Task: estimate the r²SCAN+rVV10 result for a gain peak (mostly the Si-H stretch of SiH bonded to Ge and two Si) in the infrared difference spectrum (after less before, reacting groups only, field normal to the surface, 20 cm-1 line width) of the step GeH3* → GeH* + H2(g) (at two bonded surface atoms (Ge-GeH3 and Ge-H)) on Si(110) covered with hydrogen except at the reacting site (slab model with a cell area of 1.3 nm²) (remark: the product may have lower forms).
Answer: harmonic vibrational wavenumber ν̃ 2172 cm^-1

Q: What does ωB97M-V/SMD//B3LYP-D4 give for OH⁻-mediated Ga–N bond scission in the GaN model cluster Ga(OH)2(H2O)-NH2 in water (hydrolytic pathway, 1 M etchant, 3 added explicit waters) (remark: this method missed its lab check; includes the metal's uptake of water; the metal may hold too few waters)?
A: The Eel(reactant complex) − Eel(separated reactants) is -87.1 kJ/mol, the electronic energy of the Ga–N bond-breaking TS with respect to the isolated reactants is -70.8 kJ/mol and the ΔE_elec of the product complex vs. separated reactants is -83.1 kJ/mol.

Q: What does r²SCAN+rVV10//rev-vdW-DF2 give for the N2(a) → 2 N(a) step on an Al3Ti(110) slab with Al termination (remark: not checked against measurements)?
A: The reaction energy with each species adsorbed separately is -2.10 eV.

Task: estimate the PBE0-D3(BJ) result for gaseous Fe(hfac)3 (hfac: hexafluoroacetylacetonato) (remark: a ground state's spin is unsure).
Answer: R(Fe-O), central atom-ligand 2.014 Å, IAO charge on the central Fe 1.85 e and q_Bader(Fe), central atom 2.00 e

Task: estimate the HSE06 result for Ir replacing Zr in monoclinic zirconia (remark: spin-orbit coupling matters here, and is left out; less sure for a partly filled d or f shell; a charge may not be stable; the carriers may be the host's own; the host's gap may be too narrow).
Answer: (3+/2+) thermodynamic transition level above the valence band edge 0.07 eV and (3+/2+) thermodynamic transition level below the conduction band edge 5.20 eV

Q: What does LAK + defect scattering theory give for off-center C on Mo's site in Al8Mo3 in C2/m (the 2a Mo site, cell with β = 101°) (remark: not checked against measurements; only the initial slope, as a whole at.% may add far less; another form has nearly the same energy; may not be converged with the cell's size)?
A: The average residual resistivity per at.% over crystal directions, dilute limit is 4730 μΩ cm per at.%.

Q: What does rev-vdW-DF2 give for the reaction SiCl3I* → SiCl3* + I* on Si-terminated HfSi(210) (axes b < c < a) (remark: the barrier may be too low, as DFT didn't follow the whole path; it probably has a faster way to split)?
A: The length of the breaking Si-I bond in the transition state is 3.56 Å, the ν‡ (magnitude of the imaginary frequency, fixed slab) is 20 cm^-1, the q_Bader(ads) at the TS is -1.06 e and the ZPE(TS) − ZPE(reactant state) is 0.01 eV.

Q: What does DD-r²SCAN give for Se on O's site in InGaZnO4 in P2/m (with its cations ordered, on the O site with 1 Ga + 3 In neighbours at a mean 2.15 Å, net spin 0 μB at charge +6 and 1 μB at charge +5, in a metastable form at charge +6) (remark: it has rearranged away from the named sites; the same atoms are lower as another defect; a lower electronic state was found; one charge is never the lowest (negative U); an unsure charge correction; such values missed their lab check)?
A: The lattice relaxation energy in charge state +6, starting from the relaxed structure of charge state +5 is 2.82 eV.

Task: estimate the r²SCAN+rVV10 result for AlN (wurtzite), La content 16.7% of cation sites ((0001) epitaxial film, -2% biaxial strain, alloy modeled by one Al40La8N48 SQS, polarization reversal of 48 formula units along the lowest path found without constraints).
Answer: saddle-point volume per cation site 23.47 Å^3, c/a ratio at the transition state 1.685 and calculated electronic band gap (at the transition state) 2.71 eV

Q: What does ωB97M-V//ωB97X-D3(BJ) give for the gas-phase dissociative ionization e⁻ + GeMe3(CH2tBu) → GeMe3⁺ + CH2tBu + 2 e⁻ (remark: not checked against measurements)?
A: The thermochemical threshold at 0 K is 9.56 eV.

Task: estimate the LDA on r²SCAN geometries result for the (111) ISF in indium antimonide in #216 (2% biaxial compressive strain in the plane) (remark: not checked against measurements).
Answer: planar fault energy 30.1 mJ/m²

Q: What does harmonic transition-state theory on RPBE//rev-vdW-DF2 give for the bimolecular surface reaction of MoO2Cl2 and BH2 adsorbates to MoO2Cl and BH2Cl adsorbates on the (110) face of molybdenum (remark: no saddle was found on the path)?
A: The log10 of the site-normalized forward rate constant in s⁻¹ at unit coverages, 200 °C is 2.2, the log10 of the site-normalized forward rate constant in s⁻¹ at unit coverages, 300 °C is 4.1, the log10 of the site-normalized forward rate constant in s⁻¹ at unit coverages, 400 °C is 5.4 and the log10 of the reverse rate coefficient in s⁻¹ per surface site at 300 °C, for unit coverages of the reacting species is 7.9.